Within LDA, SnCaSeO6 in P312 is found to have a me* of 0.47 mₑ. Ba2CoAgC in P4/mmm was studied in vdW-DF2, where its formation enthalpy equals -0.2 eV atom⁻¹.